tetragonal Sr-122 (SrFe<sub>2</sub>As<sub>2</sub>) (space group I4/mmm, tetragonal), neutral strontium-site vacancy (V<sub>Sr</sub>), 25-atom cell | PBE | density of states within about 0.4 eV of the Fermi energy 0.817 states/eV per atom
YGa2 (space group P6/mmm), Sn substituting for Ga, 12.5% Sn | PBE | density of states within about 0.4 eV of the Fermi energy 0.385 states/eV per atom
rhombohedral Co-Ni compound CoNi (space group R-3m, rhombohedral), neutral nickel-on-cobalt antisite defect (Ni<sub>Co</sub>), 32-atom cell | PBEsol | density of states within about 0.4 eV of the Fermi energy 1.163 states/eV per atom | spin polarization near E<sub>F</sub> -68.38 % | M<sub>tot</sub> per cell 35.61 μB | largest atomic spin magnetic moment 1.711 μB
MnP-type NiSi (space group Pnma), Au substituting for Ni, 25% Au | LDA | density of states within about 0.4 eV of the Fermi energy 0.370 states/eV per atom